Computed values

When a (100)-oriented surface of monoclinic CsEu2F7 [C2/m] is calculated with r2SCAN+rVV10 (remark: perhaps lowered by a distortion), the surface energy per unit area is 0.51 J m⁻².
When a (11-20)-oriented surface of trigonal LaMoN3 [P31c] is calculated with DFT-r2SCAN, the surface energy per unit area is 0.83 J m⁻².
We ran DFT-r2SCAN on the (130) surface of Fe4CoAl5 [P4/m] and found that its surface energy per unit area is 2.12 J m⁻².
When a (10-11)-oriented surface of hexagonal ZrNb2N2 [P63/mmc] is calculated with DFT-PBEsol, the surface energy per unit area is 2.43 J m⁻².